Simulation summary

Compound	Symmetry	Functional	Remark	Result
Fm-3m Cu(110) on F-43m ZrCoBi(110)	-	r2SCAN+rVV10	-	minimum atom–atom distance between film and substrate 2.47 Å; interfacial dipole shift 0.772 eV
Li(100) [Im-3m]/Pt₂Te₃(0001) [R-3m] stack	-	r2SCAN+rVV10	-	ideal work of separation (W_sep) 1.21 J/m2; minimum atom–atom distance between film and substrate 2.56 Å; Φ(Li) − Φ(Pt₂Te₃) -1.66 eV
YFeO₃(100) [Pnma]/Si(110) [Fd-3m] stack	-	r2SCAN+rVV10	-	ideal work of separation (W_sep) 2.59 J/m2; minimum atom–atom distance between film and substrate 1.68 Å; interfacial dipole shift -0.808 eV
Fm-3m Co(111) on F-43m InSb(110)	-	r2SCAN+rVV10 with HSE06 band edges	this method failed a lab check: a barrier's change between two metals on one substrate	barrier height ΦBn -0.315 eV; barrier height ΦBp 0.404 eV
Ca1 La5 Te8	I-4	r2SCAN meta-GGA	-	volume per atom 32.7 Å^3/atom
Ba₃V₂O₈(0001) [R-3m]/ZnO(11-20) [P6₃mc]	-	r2SCAN+rVV10 with HSE06 band edges	-	VBO (Ba₃V₂O₈ − ZnO) -0.730 eV; CBO (Ba₃V₂O₈ − ZnO) 2.09 eV
Lu₂WO₆(100) [P2/c]/Si(100) [Fd-3m], lattice match 2	-	r2SCAN+rVV10 with HSE06 band edges	-	VBO (Lu₂WO₆ − Si) -3.96 eV; CBO (Lu₂WO₆ − Si) -0.338 eV
double perovskite Ba₂ScTaO₆	Fm-3m	r2SCAN meta-GGA	-	bulk modulus B0 163 GPa